Formula; Space group; System; Method; Remark; Result
Al2SeS; -; sheet, +2% biaxial strain in its plane; PET-OMat-S (machine-learned potential); without LO-TO splitting; top optical phonon 445 cm-1
SiGe; P-3m1; biaxially strained by +1.5% in the (0001) plane; GFN1-xTB (tight binding); -; "energy relative to the unstrained cell 5.195 meV/atom; mean in-plane stress, positive in tension 2.334 GPa"
CuAgAs2Se2; Pmn2_1; using the AgCuAs2S2 cell parameters; PBE; -; computed band gap 0.00 eV
NiBaOSe; Cmcm; uniaxial strain ∥ [100]: -1%; PBE; -; "longest distance from Se to its first shell of neighbours 2.342 Å; mean transverse strain 0.300 %"
CuCdS2; R3m; using the CdMnS2 cell parameters; PW91; -; "density of states within about 0.2 eV of the Fermi level 0.727 states/eV per atom; mean Fermi velocity 3.055 10⁵ m/s"
B4PAsSb2; P3m1; -; PET-MAD-S 1.6 (machine-learned potential); -; energy of formation 0.13 eV/atom
GaInN2; Pmn2_1; -; GLLB-SC; -; hole mass (harmonic mean over directions) 0.255 m_e
CoIrRu; P3m1; uniaxial strain ∥ [11-20]: +1%; PBEsol; -; "lattice constant a 2.643 Å; lattice constant c 6.316 Å; density 15.21 g/cm³; mean distance to the nearest neighbour 2.555 Å; shortest distance from Ru to its first shell of neighbours 2.537 Å; longest distance from Ru to its first shell of neighbours 2.682 Å"
PtNa2C2; P-3m1; -; PBEsol; -; volume 18.1 Å³/atom
IrMoO6; P4/mmm; under an applied pressure of 20 GPa; PBE; -; volume 12.6 Å³/atom
Mg2AsF; R-3m; under an applied pressure of 10 GPa; HSE06; -; computed band gap 1.78 eV
Sn18Rh6EuEr4; F-43m; -; PBE+U; -; volume 23.7 Å³/atom